DFT results

r2SCAN ΔSCF predicts that an In atom (with a share of the trapped electrons; neighbours O at 2.10, 2.13, 2.35 and 2.41 Å; nearest metal In at 2.89 Å; 2.85 Å from the defect) at interstitial H (charge -1; as a hydroxyl; nearest metals Zn at 2.3 Å, In at 2.5 Å, Ga at 2.6 Å, In at 2.8 Å and In at 3.4 Å) in amorphous InGaZnO_x (In/Ga/Zn molar ratio 3/2/1) (remark: not checked against measurements; a learned potential made the glass; it may ionize in a larger cell; metals trap two of the electrons, and in HSE06 such forms are almost never as stable as charge +1; without the cell's charged background, about 0.2 eV higher per unit of positive charge) has a XPS chemical shift ΔE_b of the In 3d level relative to its mean in the defect-free film of -0.84 eV.
transition-state theory on optB88-vdW//r2SCAN+rVV10 predicts that the reaction O-H* + Hf(MeCp)2Me2 → O-Hf(MeCp)2Me* + CH4 (Hf(MeCp)2Me2 = dimethylbis(methylcyclopentadienyl)hafnium) on β-Si3N4(0001) with 6.0 OH and 6.0 NH per nm² (1.50 nm² cell, gas at 10 Pa) (remark: r2SCAN+rVV10 missed its lab check on sticking probabilities; the slab has a lower form) has an E_a(from adsorbed state, 250 °C) in the Arrhenius rate law of 0.39 eV, a log10 of the first-order rate constant for reaction of the adsorbed species, in s⁻¹, at 250 °C of 8.6, a log10(k_−1/s⁻¹) for the reverse step at 250 °C of -10.5 and a log10 of the fraction of impinging molecules that react at 250 °C of -1.6.
CCSD(T)//PBE0-D3(BJ) predicts that the gas-phase reaction cyclo[CH(CH3)CH2CH2CH2CH2] → cyclo[CH(CH3)CH2CH2CHCH] + H2 (remark: not checked against measurements) has a ΔH_298K of reaction of 113.2 kJ mol⁻¹.
transition-state theory on HSE06-D3(BJ)//r2SCAN+rVV10 predicts that the reaction MoOCl4 → MoOCl3* + Cl* on bare amorphous HfO2 (1.19 nm² cell, gas at 10 Pa) (remark: r2SCAN+rVV10 missed its lab check on sticking probabilities; an upper limit; no saddle was found; one patch of a glass that a learned potential made; other bonds change too; the adsorbed molecule has a nearly broken bond) has a log10 of the net rate per site in s⁻¹ at 150 °C, ignoring competing reactions of 4.2, a log10 of the net rate per site in s⁻¹ at 250 °C, ignoring competing reactions of 4.2, a log10 of the net rate per site in s⁻¹ at 350 °C, ignoring competing reactions of 4.1 and a log10 of the net rate per site in s⁻¹ at 450 °C, ignoring competing reactions of 4.1.
HSE06 on r2SCAN geometries gives an In atom (bonded to 5 O at 2.06 to 2.22 Å) in amorphous InGaZnO4 (cooled at 270 K/ps) (defect-free, quenched sample 8) (remark: such values missed their lab check, which had only other elements; a learned potential made the glass) a quadrupole coupling constant C_Q of ¹¹⁵In of -228 MHz.
optB88-vdW//rev-vdW-DF2 gives the surface reaction CO2_ads → CO_ads + O_ads on Ru(0001) with 9.8 × 10¹⁴ cm⁻² of preadsorbed O (surface cell area 1.02 nm²) (remark: the same calculation in rev-vdW-DF2 missed its lab check on clean surfaces' barriers) a reaction barrier measured from the adsorbed reactant of 0.89 eV, an activation barrier for the back reaction starting from separately adsorbed products of 1.26 eV and an E_TS − E(gas-phase reactant) of 0.61 eV.
r2SCAN meta-GGA gives an O atom (bonded to 3 Ga; 3.58 Å from the defect) at interstitial H (charge -1; as a hydroxyl; nearest metals In at 2.7 Å, In at 2.7 Å, In at 2.7 Å, Ga at 2.8 Å and In at 3.2 Å) in amorphous In-Ga-O with In:Ga = 3:1 (remark: such values missed their lab check; a learned potential made the glass; metals trap two of the electrons, and in HSE06 such forms are almost never as stable as charge +1; includes a lasting rearrangement of the glass) a ¹⁷O C_Q of 6.89 MHz and a quadrupole asymmetry parameter η of 0.17.
r2SCAN meta-GGA predicts that O-deficient orthorhombic Pca2_1 Hf0.75Zr0.25O2 with uncompensated vacancies on 3.12% of the O sites (zero stress, one Hf24Zr8O62 special quasirandom structure (SQS)) (remark: not checked against measurements) has a mean static relative permittivity at constant strain of 22.8, a ⟨ε_∞⟩ of 5.18, an ε_aa(0) at fixed strain, a being the long axis of 20.0, a constant-strain static dielectric constant, b-axis component of 24.6 and an ε_c at fixed strain (static, polar axis) of 23.7.
PBEsol on r2SCAN geometries predicts that vacancy-mediated magnesium diffusion in copper dialuminide (CuAl2) (space group I4/mcm) (substitutional on the Al site, paired with V_Al) (remark: not checked against measurements; an upper bound; activation energies built on it missed their lab check) has a migration energy in the (110) plane of 1.03 eV, an upper bound on the barrier to 3D long-range migration, E_m of 1.49 eV and an energy of the highest solute–vacancy exchange transition state above the lowest-energy solute–vacancy pair of 0.77 eV.
DFT (PBEsol) predicts that Mn at the Σ7 (321)[-111] symmetric tilt grain boundary in fcc Cu (one solute atom per 0.96 nm²) (remark: the same calculation in r2SCAN missed its lab check) has a minimum segregation energy over all sites, relative to a substitutional site in bulk Cu (negative if bound) of -0.24 eV.
r2SCAN-D4//PBE0-D3(BJ) gives the gas-phase reaction Mo(acac)3 + H2 → MoH(acac)2 + Hacac (acac: acetylacetonato) (remark: not checked against measurements) a ΔH_298K for the reaction of 195.9 kJ mol⁻¹.
r2SCAN+rVV10 predicts that bis(cyclopentadienyl)dimethylhafnium adsorbed on AlN(0001) with θ(NH2) = 0.75 and θ(NH3) = 0.25 per top-layer Al atom (1.00 nm² supercell) (remark: not checked against measurements; the polar slab has an unscreened field) has a molecular adsorption energy, E(surface + molecule) − E(surface) − E(molecule) of -0.68 eV.